When Ce2Ru3Ir3B4 in P6/mmm, #191 is calculated with DFT (r2SCAN), the shear modulus is 141 GPa and the Young's modulus is 355 GPa.
When PrTiN2 in Pmmn, #59 is calculated with DFT (r2SCAN), the shear modulus is 97 GPa and the Young's modulus is 245 GPa.
We ran r²SCAN+rVV10 on Zr3PbC in Cmcm, #63 and found that its shear modulus is 73 GPa and its Young's modulus is 183 GPa.
We ran r²SCAN+D4 on BiSc3S6 in C2/c, #15 and found that its shear modulus is 35 GPa and its Young's modulus is 88 GPa.
We ran DFT (r2SCAN) on Y2C2S in C2/c, #15 and found that its shear modulus is 59 GPa and its Young's modulus is 147 GPa.
We ran DFT (r2SCAN) on Nd2Hf2O7 pyrochlore and found that its shear modulus is 100 GPa and its Young's modulus is 254 GPa.
When Li3Hg3Sn in Cmmm, #65 is calculated with r²SCAN+rVV10, the shear modulus is 11 GPa and the Young's modulus is 30 GPa.
We ran r²SCAN+rVV10 on spinel MgIn2Se4 and found that its shear modulus is 21 GPa and its Young's modulus is 57 GPa.
When BiGaTeO6 in P-31c, #163 is calculated with DFT (r2SCAN), the shear modulus is 70 GPa and the Young's modulus is 181 GPa.
When TaRu5 in P-62m, #189 is calculated with DFT (r2SCAN), the shear modulus is 155 GPa and the Young's modulus is 397 GPa.
When SrSc4O6 in Cmcm, #63 is calculated with DFT (r2SCAN), the shear modulus is 86 GPa and the Young's modulus is 219 GPa.
We ran DFT (LDA) on Ta3B2 in P4/mbm, #127 and found that its shear modulus is 203 GPa and its Young's modulus is 494 GPa.
We ran DFT (r2SCAN) on MnCo2Ga4 in P4/mmm, #123 and found that its shear modulus is 66 GPa and its Young's modulus is 165 GPa.
When MgAl2GeN4 in Pmn21, #31 is calculated with DFT (r2SCAN), the shear modulus is 111 GPa and the Young's modulus is 278 GPa.
When Hf3Ti2Al3 in P63/mcm, #193 is calculated with DFT (r2SCAN), the shear modulus is 75 GPa and the Young's modulus is 187 GPa.
We ran r²SCAN+rVV10 on CaNi7C32O32 in R3, #146 and found that its shear modulus is 4 GPa and its Young's modulus is 10 GPa.
When Mg3Rh3Sb in R-3m, #166 is calculated with DFT (r2SCAN), the shear modulus is 56 GPa and the Young's modulus is 145 GPa.
We ran DFT (r2SCAN) on Ba24FeZr5O36 in P1, #1 and found that its shear modulus is 38 GPa and its Young's modulus is 98 GPa.
When double perovskite Ba2DySbO6 is calculated with DFT (r2SCAN), the shear modulus is 88 GPa and the Young's modulus is 220 GPa.
When Mn2RuSi in I-4m2, #119 is calculated with DFT (r2SCAN), the shear modulus is 79 GPa and the Young's modulus is 204 GPa.
We ran DFT (r2SCAN) on Y3Zn11 in Immm, #71 and found that its shear modulus is 42 GPa and its Young's modulus is 107 GPa.
When Bi3Se2S2 in C2/m is calculated with r²SCAN+rVV10, the shear modulus is 8 GPa and the Young's modulus is 22 GPa.
We ran DFT (r2SCAN) on YRu3B2 in P6/mmm, #191 and found that its shear modulus is 111 GPa and its Young's modulus is 289 GPa.
When CaLu2ZrN4 in Cmmm, #65 is calculated with DFT (r2SCAN), the shear modulus is 145 GPa and the Young's modulus is 343 GPa.